SnCsBrCl2 perovskite in P4/mmm
functional: DFT (PBEsol)
C44: 4.55 GPa
highest Γ-point phonon frequency of the simulation cell: 74.36 cm-1

GaAlAs2 (gallium aluminum arsenide) in P3m1
functional: GLLB-SC
hole eff. mass (directional harmonic avg.): 0.216 mₑ